DFT results

Crystal; Symmetry; Functional; Largest Pockels coefficient [pm/V]; Largest n3r [pm/V]; Largest n3r over the permittivity along the field [pm/V]
Bi7O5F11; C2, monoclinic; r²SCAN; 1.86; 14.6; 0.48
Cs2Ag2ZrTe4 (cesium silver zirconium telluride); C222, orthorhombic; r2SCAN and r2SCAN+rVV10; 0.95; 12.9; 1.57
MgHg2CdS4 (magnesium mercury cadmium sulfide); I-42m, tetragonal; r2SCAN and r2SCAN+rVV10; 9.73; 150; 10.9
ScGe2TaO8; I-4m2, tetragonal; r²SCAN; 2.29; 21.3; 1.27
In2GeTe4; I-4, tetragonal; r2SCAN and r2SCAN+rVV10; 27.8; 991; 44.3
SrZnO2 (strontium zinc oxide); P3121, trigonal; r²SCAN; 3.09; 21.4; 1.41
LaTiNbO6 (lanthanum titanium niobium oxide); C2, monoclinic; r²SCAN; 1.58; 17.1; 0.52
Mg3Si4O10(O2); Cc, monoclinic; r2SCAN and r2SCAN+rVV10; 0.02; 0.08; 0.02
ordered Hf0.875Zr0.125O2; I-4m2, tetragonal; r²SCAN; 0.22; 2.30; 0.11
Y4Zr3O12 (yttrium zirconium oxide); P1, triclinic; r²SCAN; 3.34; 29.9; 1.26
Ba2BiAlS5; Cmc21; r2SCAN and r2SCAN+rVV10; 4.52; 63.8; 2.68
W3Se4S2; P-6m2, hexagonal; r2SCAN and r2SCAN+rVV10; 0.08; 4.06; 0.30
melilite-type Na2LiBe2F7; -; r²SCAN; 0.22; 0.51; 0.07
CuAuIn2S4 (copper gold indium sulfide); Fmm2, orthorhombic; r²SCAN; 7.35; 145; 12.9
rhombohedral perovskite CsGeCl3; -; r2SCAN and r2SCAN+rVV10; 27.5; 212; 18.9
KYGeS4; P21, monoclinic; r2SCAN and r2SCAN+rVV10; 3.70; 38.8; 3.59